First-principles data

Task: estimate the r2SCAN result for La₂Cu₂Ga (space group Immm) (remark: the magnetic order is undecided).
Answer: magnetization M 0.00 μ_B/atom

Task: estimate the r2SCAN result for ScMg2Rh3 (space group P4/mmm).
Answer: calculated bandgap energy 0.00 eV

Q: What does r2SCAN give for BiP₅ (space group P2₁)?
A: The theoretical density is 4.48 g cm⁻³, the cohesive energy is 3.17 eV atom⁻¹ and the electronic DOS g(E_F) is 0.01 per eV per atom.

Q: What does Boltzmann equation in r2SCAN+rVV10 give for wurtzite-derived Mg₂SbN₃?
A: The proportion of κ_L due to wave-like phonon tunnelling at 300 K (Boltzmann equation, r2SCAN) is 0.36 %, the κ_L anisotropy (max/min) at 300 K from the r²SCAN phonon BTE is 1.27, the r2SCAN BTE phonon thermal conductivity κ_ph in the direction of poorest heat conduction at 300 K is 38.51 W/m-K, the average phonon broadening relative to mode frequency at 300 K from the BTE with the r2SCAN functional is 0.48 % and the orientation-averaged phonon thermal conductivity at 300 K from r²SCAN Boltzmann transport calculations is 42.25 W/m-K.

Task: estimate the AMSET without the carriers' screening of phonons (r2SCAN's bands fitted to HSE06's, with spin-orbit coupling) result for Cu₂ZnGeTeS₃ (space group Cm).
Answer: polar optical phonon (POP) fraction of intrinsic electron scattering at 600 K 91 %, AMSET n-type PF_best/PF_worst at 600 K and the optimal doping for the best axis 1.5, AMSET power factor at 600 K and optimal electron doping along the most favourable axis 16.1 μW/(cm K²), n-type electrical conductivity from AMSET at a carrier density of 10¹⁹ cm⁻³ and T = 600 K 177 S/cm and AMSET-calculated mobility at 600 K for an electron concentration of 10¹⁹ cm⁻³ 110 cm²/Vs

Q: What does r2SCAN+U give for MgCrF₆ (space group R3̄)?
A: The modulus of rigidity is 36 GPa and the E is 76 GPa.

Task: estimate the Boltzmann equation in r2SCAN, with Zn's mass set to 200.6 result for defect chalcopyrite ZnGa₂S₄ (temperature: 300, mass of: Zn, mass: 200.6).
Answer: κ_l,avg (300 K, BTE, r2SCAN, mass of one element modified) 9.49 W/m-K, lattice thermal conductivity along the most conductive direction at 300 K (BTE, r2SCAN, atomic mass of one element changed) 9.91 W/m-K, smallest principal component of the lattice thermal conductivity tensor at 300 K from the Boltzmann transport equation with r²SCAN and a modified mass for one element 9.28 W/m-K, ratio of maximum to minimum directional lattice thermal conductivity at 300 K from the Boltzmann transport equation with r2SCAN and an altered atomic mass for one element 1.07, mean phonon thermal conductivity of the isotopically pure crystal at 300 K from the Boltzmann transport equation in r2SCAN, with the mass of one element altered 10.53 W/m-K and r²SCAN BTE mode-averaged phonon linewidth normalized by frequency at 300 K with mass substitution on one element 0.83 %

Task: estimate the r2SCAN+rVV10 result for Al₄(P₂S₆)₃ (space group C2).
Answer: κ_L along the highest-κ direction at 300 K (r2SCAN, BTE) 7.92 W/m-K

Q: What does HSEsol give for BaYAgSe₃ (space group Cmcm)?
A: The calculated E_g^dir is 2.28 eV, the calculated electronic band gap E_g with SOC included is 1.84 eV, the theoretical density is 6.05 g cm⁻³ and the decomposition energy ΔE_d (compound minus competing phases) is -29 meV per atom.

Q: What does HSE06 give for Sc₄Ge₃ (space group I4̄3d)?
A: The mean atomic volume is 20.1 A^3/atom.

Task: estimate the r2SCAN result for C14 Laves phase KAu2 (space group P63/mmc).
Answer: theoretical density 10.53 g cm⁻³, decomposition energy ΔE_d (compound minus competing phases) -1 meV per atom, cohesive energy 2.90 eV atom⁻¹ and electronic DOS g(E_F) 0.22 per eV per atom

Task: estimate the r2SCAN, harmonic result for MnFe₂Co₃ (space group P4/mmm).
Answer: ω_max (r2SCAN) 329 cm-1, softest cell-doubling zone-boundary phonon in r2SCAN (imaginary frequencies given as negative) 84 cm-1, ratio of the frequencies just above and just below the lowest phonon gap in r2SCAN (1 for a gapless spectrum) 1 and volumetric heat capacity at 298 K in the harmonic approximation (r2SCAN) 3.219 MJ/(m³·K)

Task: estimate the Kwant, on bands from HSE06 with spin-orbit coupling result for dolomite-type SrSn(BO3)2 (space group R-3) (remark: or less, for an indirect gap, without phonons).
Answer: tunnelling current density under 0.3 V reverse bias -6 log₁₀ of A/cm²

Q: What does r2SCAN give for Rh2Zn3 (space group I4/mmm)?
A: The mean atomic volume is 13.4 A^3/atom.

Q: What does r2SCAN give for HfV2Ga4 (space group I4/mmm)?
A: The theoretical density is 8.65 g cm⁻³, the decomposition energy ΔE_d (compound minus competing phases) is -44 meV per atom, the cohesive energy is 4.31 eV atom⁻¹ and the electronic DOS g(E_F) is 0.17 per eV per atom.

Q: What does r2SCAN+rVV10 give for the (201) surface of In2Sn (space group C2/m)?
A: The surface energy σ is 0.49 J m⁻².

Q: What does r2SCAN give for a (201)-oriented FeSi-type MnSi surface?
A: The E_vac − E_F is 4.45 eV.

Task: estimate the a model fitted to full electron-phonon transport (PBEsol, on bands fitted to HSE06's) result for Al2S3 (space group R-3c).
Answer: optimal orientation-averaged n-type S²σ from a model fitted to full e-ph matrix elements 8.7 μW/(cm K²)

Task: estimate the r2SCAN0 result for rhombohedral BiAlO₃.
Answer: calculated bandgap energy 5.30 eV

Q: What does r2SCAN+rVV10 give for Ba3Sn4Bi (space group I4/mcm)?
A: The modulus of rigidity is 19 GPa and the E is 47 GPa.

Q: What does HSE06 give for Cu₂InGaTe₄ (space group I4̄)?
A: The ΔH_f is -0.42 eV atom⁻¹.

Q: What does r2SCAN give for Ca₂AlGe (space group Amm2)?
A: The modulus of rigidity is 35 GPa and the E is 84 GPa.

Task: estimate the r2SCAN result for SrBiO3 (space group P21/c).
Answer: theoretical density 7.39 g cm⁻³, decomposition energy ΔE_d (compound minus competing phases) -3 meV per atom and cohesive energy 4.52 eV atom⁻¹

Task: estimate the r2SCAN result for a (311̄)-oriented Pd₄Cu₃ surface (space group C2/m).
Answer: E_vac − E_F 5.02 eV

Q: What does r2SCAN give for InSbS₄ (space group P2/m) (gap: HSE06, wavelength: 589, thickness: 500)?
A: The calculated E_P at the smallest direct gap is 0.00 eV.

Q: What does r2SCAN give for a (001)-oriented LiBeAs surface (space group P4/nmm)?
A: The surface energy σ is 0.37 J m⁻².

Task: estimate the r2SCAN+U result for La2ZnNiO6 (space group R-3).
Answer: mean atomic volume 11.5 A^3/atom

Q: What does r2SCAN give for SrSn3Se4 (space group Pm-3m)?
A: The ΔH_f is -0.90 eV atom⁻¹.

Task: estimate the r2SCAN, for the best-conducting or the mean polarisation result for Bi₅Se₈ (space group F4̄3m) (remark: above a zero of ε1 at 0.12 eV that is too damped to count).
Answer: lowest plasmon energy (best-conducting or mean polarization) 7.88 eV

Q: What does r2SCAN, for the best-conducting or the mean polarisation give for Sc₃Te₄ (space group R3m)?
A: The photon energy at which the imaginary part of the interband dielectric function reaches 1 (highest-conductivity polarization or polarization average) is 0.44 eV.

Task: estimate the r2SCAN+rVV10 result for Hf₅Sn₄ (space group P6₃/mcm).
Answer: mean atomic volume 21.3 A^3/atom

Q: What does PBEsol, with the gap widened to HSE06's give for CuAu-ordered GaAlN2 (space group P-4m2)?
A: The high-frequency dielectric constant with the band gap corrected to the HSE06 value is 4.6 and the ε_static (E_g widened to the HSE06 value) is 8.7.